Computed values

Crystal	Symmetry	Case	Method	Conduction band minimum below the vacuum level [eV]
Pb2AuI7	P-1	(100) surface, 17.3 Å film	HISS	4.9
ZrTiSnS₆	-	neutral tin-on-titanium antisite defect in a sheet, supercell size: 36 atoms	HISS	5.6
Ca₂GaGeAs	P2₁/m	(010)-oriented surface, 8.3 Å thick layer	r2SCAN+D3(BJ)	3.6
BiTe2	C2/m	sheet, 2 layers	PBEsol+D3(BJ)	4.0
CaBi2O4	Fdd2	(010) surface, 14.9 Å film	r2SCAN meta-GGA	2.5
Ca2CdAs2	Cmc21	(100) surface, 8.6 Å film	DFT (PBEsol)	3.5
thallium hexafluorogermanate (Tl₂GeF₆)	P3̄m1	(112̄0)-oriented surface, 11.6 Å thick layer	N12	2.7
ZrSSe	P2/m	sheet, 2 layers	vdW-DF	5.3